Within r2SCAN shifted to the HSE06 gap, SnGe2O6 (C2/c, No. 15) is found to have a RI at 589 nm (along b) of 1.78, an index of refraction at 589 nm almost perpendicular to the ab-plane of 1.78 and a principal refractive index at 589 nm (4° from a) of 1.80.
HfZrO4 (I41/a) was studied in r2SCAN shifted to the HSE06 gap, where its no(589 nm) equals 2.20 and its nc(589 nm) equals 2.10.
Within r2SCAN+rVV10 shifted to the HSE06 gap, C15H15BrN4 (P2_1/m, No. 11) is found to have a principal refractive index at 589 nm (axis inclined 6° to c) of 1.60, a refractive index at 589 nm for light polarized almost perpendicular to the bc plane of 1.89 and a RI at 589 nm (along b) of 2.03.
CdGaTaO5 (C2/c, No. 15) was studied in r2SCAN shifted to the HSE06 gap, where its principal refractive index at 589 nm (axis inclined 5° to c) equals 2.05, its RI at 589 nm (along b) equals 2.05 and its refractive index at 589 nm for light polarized almost perpendicular to the bc plane equals 2.10.
RbTlSe5 (Cm) was studied in r2SCAN+rVV10 shifted to the HSE06 gap, where its refractive index at 589 nm normal to the bc plane equals 3.22, its RI at 589 nm (along b) equals 4.33 and its nc(589 nm) equals 4.84.
Within r2SCAN+rVV10 shifted to the HSE06 gap, C8H10BrNO (P-1, No. 2) is found to have a principal refractive index at 589 nm (axis inclined 46° to c) of 1.63, a refractive index for 589 nm light polarised at an angle of 32° to the b-axis of 1.90 and a principal refractive index at 589 nm (axis inclined 50° to c) of 2.02.
Within r2SCAN shifted to the HSE06 gap, K14In4O13 (P2_1/c, No. 14) is found to have a principal refractive index at 589 nm (6° from a) of 1.74, a RI at 589 nm (along b) of 1.74 and an index of refraction at 589 nm almost perpendicular to the ab-plane of 1.75.
BaPdTeO6 (P312) was studied in r2SCAN shifted to the HSE06 gap, where its no(589 nm) equals 2.25 and its nc(589 nm) equals 2.03.
Within r2SCAN shifted to the HSE06 gap with spin–orbit coupling, InIrF6 (C2/m, No. 12) is found to have a RI at 589 nm (along b) of 1.61, a principal refractive index at 589 nm (37° from a) of 1.68 and a principal refractive index at 589 nm (axis inclined 49° to c) of 1.78.
Within r2SCAN+rVV10 shifted to the HSE06 gap, Cs2AuHgCl (P4/nmm) is found to have a no(589 nm) of 2.63 and a nc(589 nm) of 3.49.
BeMnSe2 (I-42d, No. 122) was studied in r2SCAN shifted to the HSE06 gap, where its no(589 nm) equals 2.55 and its nc(589 nm) equals 2.51.
CsNaLiAs (P21/m) was studied in r2SCAN+rVV10 shifted to the HSE06 gap, where its RI at 589 nm (along b) equals 2.74, its principal refractive index at 589 nm (13° from a) equals 2.98 and its principal refractive index at 589 nm (axis inclined 11° to c) equals 3.25.
CsBr2F7 (P2_1/c, No. 14) was studied in r2SCAN shifted to the HSE06 gap, where its RI at 589 nm (along b) equals 1.64, its refractive index at 589 nm normal to the ab plane equals 1.67 and its refractive index at 589 nm for light polarized along a equals 1.73.
KPb2CeSe4 (P2/m, No. 10) was studied in r2SCAN+rVV10 shifted to the HSE06 gap, where its principal refractive index at 589 nm (axis inclined 49° to c) equals 2.92, its RI at 589 nm (along b) equals 2.97 and its principal refractive index at 589 nm (31° from a) equals 3.10.
K5CmO5 (C2/m, No. 12) was studied in r2SCAN shifted to the HSE06 gap, where its principal refractive index at 589 nm (29° from a) equals 2.03, its refractive index for 589 nm light polarised at an angle of 13° to the b-axis equals 2.17 and its principal refractive index at 589 nm (axis inclined 51° to c) equals 2.53.
Within r2SCAN+rVV10 shifted to the HSE06 gap, Sm6NiBr10 (P-1, No. 2) is found to have a refractive index at 589 nm for light polarized almost perpendicular to the bc plane of 1.81, a refractive index for 589 nm light polarised at an angle of 43° to the b-axis of 2.02 and a principal refractive index at 589 nm (axis inclined 23° to c) of 2.12.
Within r2SCAN+U+rVV10 shifted to the HSE06 gap, Tl2MnBrCl3 (Immm, No. 71) is found to have a refractive index at 589 nm for light polarized along a of 2.04, a RI at 589 nm (along b) of 2.01 and a nc(589 nm) of 2.09.
NbOTe4Cl4 (P-1, No. 2) was studied in r2SCAN+rVV10 shifted to the HSE06 gap, where its refractive index for 589 nm light polarised at an angle of 24° to the b-axis equals 3.02, its principal refractive index at 589 nm (47° from a) equals 3.20 and its principal refractive index at 589 nm (axis inclined 43° to c) equals 3.73.
Within r2SCAN+rVV10 shifted to the HSE06 gap, K4Y3PuSe8 (R-3m, No. 166) is found to have a no(589 nm) of 2.37 and a nc(589 nm) of 2.19.
Mn2ZrWO8 (Cmmm, No. 65) was studied in r2SCAN+U shifted to the HSE06 gap, where its refractive index at 589 nm for light polarized along a equals 2.38, its RI at 589 nm (along b) equals 2.17 and its nc(589 nm) equals 2.51.
Within r2SCAN+U shifted to the HSE06 gap, SrFeSn(PO4)3 (R-3) is found to have a no(589 nm) of 1.70 and a nc(589 nm) of 1.72.
Within r2SCAN+rVV10 shifted to the HSE06 gap, C10H11NO8Zn (P2_1, No. 4) is found to have a RI at 589 nm (along b) of 1.75, a principal refractive index at 589 nm (37° from a) of 1.77 and a principal refractive index at 589 nm (axis inclined 42° to c) of 1.92.
K2CaMgSb2 (P-4m2) was studied in r2SCAN+rVV10 shifted to the HSE06 gap, where its no(589 nm) equals 3.16 and its nc(589 nm) equals 3.05.
Within r2SCAN shifted to the HSE06 gap, Li2CuInF8 (Cmmm, No. 65) is found to have a refractive index at 589 nm for light polarized along a of 1.66, a RI at 589 nm (along b) of 1.55 and a nc(589 nm) of 1.62.
Within r2SCAN+rVV10 shifted to the HSE06 gap, CsDyTe4 (P4/nbm, No. 125) is found to have a no(589 nm) of 4.49 and a nc(589 nm) of 2.62.
CsDyS2 (P6_3/mmc, No. 194) was studied in r2SCAN+rVV10 shifted to the HSE06 gap, where its no(589 nm) equals 2.30 and its nc(589 nm) equals 2.23.
Within r2SCAN+U shifted to the HSE06 gap, MnInVF6 (C2, No. 5) is found to have a principal refractive index at 589 nm (axis inclined 43° to c) of 1.61, a RI at 589 nm (along b) of 1.65 and a principal refractive index at 589 nm (43° from a) of 1.66.
Within r2SCAN shifted to the HSE06 gap, RbIn(SO4)2 (C2/m, No. 12) is found to have a principal refractive index at 589 nm (18° from a) of 1.57, a RI at 589 nm (along b) of 1.58 and a principal refractive index at 589 nm (axis inclined 12° to c) of 1.60.
Al3BC3 (P6_3/mmc, No. 194) was studied in r2SCAN shifted to the HSE06 gap, where its no(589 nm) equals 2.33 and its nc(589 nm) equals 2.90.
Within r2SCAN+rVV10 shifted to the HSE06 gap, C22H12N4 (P-1) is found to have a principal refractive index at 589 nm (40° from a) of 1.31, a refractive index for 589 nm light polarised at an angle of 34° to the b-axis of 2.03 and a principal refractive index at 589 nm (axis inclined 43° to c) of 7.36.
Ba3Sc2AmO9 (P-3m1, No. 164) was studied in r2SCAN shifted to the HSE06 gap, where its no(589 nm) equals 2.34 and its nc(589 nm) equals 2.33.
C9H11Cl3N2O5 (P-1, No. 2) was studied in r2SCAN+rVV10 shifted to the HSE06 gap, where its principal refractive index at 589 nm (26° from a) equals 1.58, its principal refractive index at 589 nm (axis inclined 30° to c) equals 1.86 and its refractive index for 589 nm light polarised at an angle of 26° to the b-axis equals 1.90.